First-principles data

Crystal, Symmetry, Theory, Remark, Alloy formation enthalpy from the C2/m parent compounds Au2Cu and Au2Zn [meV per atom]
Cu2ZnAu6, P-1, PBEsol, doubtful: the cell and its end members may not have kept one structure, -8.013